Calculated properties

triclinic Ga2ZnSTe3 (P1, No. 1) / PET-OMat-S (machine-learned potential) / formation energy: -0.45 eV atom⁻¹
Ti3Ir2ZnGaAl2 (Amm2) / SevenNet-l3i5 (machine-learned potential) / formation energy: -0.65 eV atom⁻¹
orthorhombic Cu2NaKBr4 (I222, No. 23) / GGA-PBEsol / formation energy: -1.02 eV atom⁻¹
rock-salt BaSe (Fm-3m) / GAM / formation energy: -1.78 eV atom⁻¹ [measured: formation enthalpy = -89 kcal/mol, or -1.93 eV/atom (298.15 K)]
wolframite-type InVO4 (P2/c) / LDA / formation energy: -2.38 eV atom⁻¹
orthorhombic Au3Mo (Pmmn, No. 59) / r²SCAN (remark: doubtful) / formation energy: 0.32 eV atom⁻¹
hexagonal AlTi4SiN2 (P-6m2, No. 187) / rev-vdW-DF2 (remark: doubtful: it includes the strain energy of another functional's geometry) / formation energy: -1.31 eV atom⁻¹
tetragonal Al4Ga3Sr2Si (P-4m2, No. 115) / LDA (remark: doubtful: it includes the strain energy of another functional's geometry) / formation energy: -0.36 eV atom⁻¹
tetragonal Sn2Ru2ZrHf (P-4m2, No. 115) / r²SCAN / formation energy: -0.37 eV atom⁻¹
hexagonal Zn3Ba2Si (P-6m2, No. 187) / AM05 (remark: doubtful: it includes the strain energy of another functional's geometry) / formation energy: -0.23 eV atom⁻¹
rhombohedral TiHf2Se6 (R-3, No. 148) / optB86b-vdW (remark: doubtful: it includes the strain energy of another functional's geometry) / formation energy: -1.27 eV atom⁻¹
CsGdO2 (P63/mmc) / HSE06 / formation energy: -2.61 eV atom⁻¹
hexagonal InSc4SiC2 (P-6m2, No. 187) / GGA-PBEsol / formation energy: -0.60 eV atom⁻¹
hexagonal RuNbZrN3 (P6_322, No. 182) / r²SCAN / formation energy: -0.78 eV atom⁻¹
trigonal Ag2IrMg6 (P-3m1, No. 164) / AM05 / formation energy: -0.13 eV atom⁻¹
orthorhombic Co2NbZr2 (Immm, No. 71) / OFR2 (remark: doubtful: it includes the strain energy of another functional's geometry) / formation energy: -0.24 eV atom⁻¹
Ga2Al3P4As (Imm2) / GGA-PBEsol / formation energy: -0.48 eV atom⁻¹
tetragonal ZnPd5Hf (P4/mmm, No. 123) / PET-OMat-S (machine-learned potential) / formation energy: -0.62 eV atom⁻¹
HfNiGe (P63mc) / MS-B86bl / formation energy: -0.79 eV atom⁻¹
Cu2HgSnS2Se2 (C2) / HSE06 / formation energy: -0.40 eV atom⁻¹
rhombohedral VTa2C2 (R-3m, No. 166) / r2SCAN+D3(BJ) / formation energy: -0.67 eV atom⁻¹
hexagonal Fe6BSiGe (P-6, No. 174) / r2SCAN+rVV10 / formation energy: -0.20 eV atom⁻¹
BaMgTe2 (R-3m) / rMS-RPBEl / formation energy: -1.31 eV atom⁻¹
ThCr2Si2-type Co2SrSi2 / PET-OMat-S (machine-learned potential) / formation energy: -0.53 eV atom⁻¹
trigonal Al2GaIn3As6 (P3m1, No. 156) / AM05 (remark: doubtful: it includes the strain energy of another functional's geometry) / formation energy: -0.27 eV atom⁻¹
monoclinic AgSrO2 (C2/m, No. 12) / LDA / formation energy: -1.76 eV atom⁻¹
tetragonal Ni2PdCuGe2 (P4mm, No. 99) / LDA / formation energy: -0.29 eV atom⁻¹
rhombohedral Zr3O (R-3c, No. 167) / MACE-MPA-0 (machine-learned potential) / formation energy: -1.45 eV atom⁻¹
orthorhombic Ru4Ca2Ge2AsP (Amm2, No. 38) / PET-MAD-S 1.6 (machine-learned potential) / formation energy: -0.74 eV atom⁻¹
orthorhombic SnAgSr (Imm2, No. 44) / GGA-PBEsol / formation energy: -0.56 eV atom⁻¹
cubic GaY3C (Pm-3m, No. 221) / r²SCAN / formation energy: -0.66 eV atom⁻¹
orthorhombic Co2Ce2Si5Ge (Amm2, No. 38) / SevenNet-l3i5 (machine-learned potential) / formation energy: -0.70 eV atom⁻¹